Calculated properties

low-density amorphous InGaZnO4 (4.75 g/cm³), In atom (neighbours O at 2.06, 2.18 and 2.18 Å; nearest metal Ga at 2.97 Å; 3.76 Å from the defect) with the most spin in its sphere at an O vacancy holding one H (charge 0; as H on metal; the missing O was bonded to 1 In, 1 Ga and 1 Zn; nearest metals In at 2.1 Å, Zn at 2.1 Å, Ga at 3.0 Å, Ga at 3.5 Å and Zn at 3.7 Å) | LAK on r²SCAN geometries (remark: not checked against measurements; a learned potential made the glass; the isotropic part lacks core polarization; this form is never the stable one in HSE06) | a_iso(¹¹⁵In) 7171 MHz | principal ¹¹⁵In hyperfine coupling constant of least magnitude 7064 MHz | middle eigenvalue of the In-115 hyperfine matrix (ordered by magnitude) 7072 MHz | ¹¹⁵In A-tensor principal value (largest by absolute value) 7378 MHz